compound & symmetry & system & functional & remark & result \\
\hline
ordered Sr$_{0.25}$Ca$_{0.75}$O & Pm$\bar{3}$m & Rb$_{Sr}$, sublattice concentration 1/8 & DSH & doubtful: the k-mesh, or the interpolation on it, may be too coarse & computed largest gap near E$_F$ 3.561 eV \\
CrAuF6 & R-3 & Ni substituting for Cr, 1 in 4 & PBEsol+SOC & doubtful: the moment doesn't fit the electron count, so bands are partly filled on this k-mesh & total magnetic moment per cell 7.72 μB; maximum atom-resolved spin moment 1.950 μB; largest magnitude of the atomic orbital moment μ$_L$ 0.226 μB \\